DFT results

Calculations on UFe2Ni (P4/mmm, no. 123) with r²SCAN yield a plasma frequency of 4.45 eV, a rms Fermi velocity of 3.50 ×10⁵ m/s, a resistivity times mean free path of 11.0 ×10⁻¹⁶ Ω m², a lowest plasma frequency of 4.15 eV, a highest plasma frequency of 4.59 eV and a resistivity times mean free path along best axis of 10.3 ×10⁻¹⁶ Ω m². With r²SCAN, we obtain for MgCo3P2 (C2/m) a plasma frequency of 2.36 eV, a rms Fermi velocity of 2.45 ×10⁵ m/s, a resistivity times mean free path of 22.8 ×10⁻¹⁶ Ω m², a lowest plasma frequency of 1.12 eV, a highest plasma frequency of 3.08 eV and a resistivity times mean free path along best axis of 13.0 ×10⁻¹⁶ Ω m². Calculations on CrNbSe4 (P2/m, no. 10) with r²SCAN+rVV10 yield a plasma frequency of 2.08 eV, a rms Fermi velocity of 5.35 ×10⁵ m/s, a resistivity times mean free path of 62.9 ×10⁻¹⁶ Ω m², a lowest plasma frequency of 0.36 eV, a highest plasma frequency of 2.93 eV and a resistivity times mean free path along best axis of 32.5 ×10⁻¹⁶ Ω m². With r²SCAN, we obtain for Ag4ZnSn (P4/mmm, no. 123) a plasma frequency of 7.33 eV, a rms Fermi velocity of 12.2 ×10⁵ m/s, a resistivity times mean free path of 11.7 ×10⁻¹⁶ Ω m², a lowest plasma frequency of 6.60 eV, a highest plasma frequency of 7.67 eV and a resistivity times mean free path along best axis of 10.6 ×10⁻¹⁶ Ω m². With r²SCAN, we obtain for Ti2Pd2Zn3 (C2/m) a plasma frequency of 2.52 eV, a rms Fermi velocity of 3.35 ×10⁵ m/s, a resistivity times mean free path of 27.0 ×10⁻¹⁶ Ω m², a lowest plasma frequency of 2.45 eV, a highest plasma frequency of 2.62 eV and a resistivity times mean free path along best axis of 25.6 ×10⁻¹⁶ Ω m². With r²SCAN, we obtain for IrPdZnAl (P4mm, no. 99) a plasma frequency of 5.59 eV, a rms Fermi velocity of 8.98 ×10⁵ m/s, a resistivity times mean free path of 15.0 ×10⁻¹⁶ Ω m², a lowest plasma frequency of 4.72 eV, a highest plasma frequency of 5.98 eV and a resistivity times mean free path along best axis of 13.0 ×10⁻¹⁶ Ω m². Calculations on PdAgAu14 (Amm2, no. 38) with r²SCAN yield a plasma frequency of 6.97 eV, a rms Fermi velocity of 11.1 ×10⁵ m/s, a resistivity times mean free path of 11.8 ×10⁻¹⁶ Ω m², a lowest plasma frequency of 6.65 eV, a highest plasma frequency of 7.26 eV and a resistivity times mean free path along best axis of 11.0 ×10⁻¹⁶ Ω m². With r²SCAN, we obtain for CrRh2 (P63/mmc, no. 194) a plasma frequency of 5.94 eV, a rms Fermi velocity of 5.04 ×10⁵ m/s, a resistivity times mean free path of 7.56 ×10⁻¹⁶ Ω m², a lowest plasma frequency of 2.27 eV, a highest plasma frequency of 7.09 eV and a resistivity times mean free path along best axis of 5.49 ×10⁻¹⁶ Ω m². With r²SCAN, we obtain for CuMnFeS4 (P4122, no. 91) a plasma frequency of 0.32 eV, a rms Fermi velocity of 1.28 ×10⁵ m/s, a resistivity times mean free path of 677 ×10⁻¹⁶ Ω m², a lowest plasma frequency of 0.28 eV, a highest plasma frequency of 0.33 eV and a resistivity times mean free path along best axis of 625 ×10⁻¹⁶ Ω m². Calculations on La6AuIn2 (P-62m, no. 189) with r²SCAN yield a plasma frequency of 2.14 eV, a rms Fermi velocity of 2.32 ×10⁵ m/s, a resistivity times mean free path of 28.6 ×10⁻¹⁶ Ω m², a lowest plasma frequency of 1.58 eV, a highest plasma frequency of 2.95 eV and a resistivity times mean free path along best axis of 16.9 ×10⁻¹⁶ Ω m². Calculations on YAg5Zn2 (Immm, no. 71) with r²SCAN yield a plasma frequency of 5.43 eV, a rms Fermi velocity of 7.51 ×10⁵ m/s, a resistivity times mean free path of 13.5 ×10⁻¹⁶ Ω m², a lowest plasma frequency of 5.07 eV, a highest plasma frequency of 5.83 eV and a resistivity times mean free path along best axis of 12.5 ×10⁻¹⁶ Ω m². With r²SCAN, we obtain for Ni2PtSi (P4/mmm) a plasma frequency of 2.51 eV, a rms Fermi velocity of 2.85 ×10⁵ m/s, a resistivity times mean free path of 22.8 ×10⁻¹⁶ Ω m², a lowest plasma frequency of 2.44 eV, a highest plasma frequency of 2.55 eV and a resistivity times mean free path along best axis of 21.9 ×10⁻¹⁶ Ω m².